DFT results

crystal & symmetry & case & theory & cell volume per atom [Å³/atom] \\
\hline
molybdenum manganese boride (MoMnB8) & P2/m & - & GGA-PBE & 7.9 \\
Ga2Sb2PAs3 & Cm & - & PET-OMat-S (machine-learned potential) & 25.3 \\
AgPbSi & P63/mmc & - & GGA-PBEsol & 20.9 \\
indium gallium oxide (In3GaO6) & R3 & -2.4% isotropic strain within the (11-20) plane & PET-MAD-S 1.6 (machine-learned potential) & 11.5 \\
Na2InPb intermetallic & F-43m & - & GGA-PBEsol & 26.8 \\
Ge7Si3 & R3m & uniaxially strained by +3% along [0001] & Tersoff (force field) & 22.2 \\
hafnium zirconium chloride (HfZrCl8) & P2 & - & MACE-MPA-0+D3(BJ) (machine-learned potential) & 28.1 \\
NaSbO2 & R-3m & - & SevenNet-l3i5 (machine-learned potential) & 14.5 \\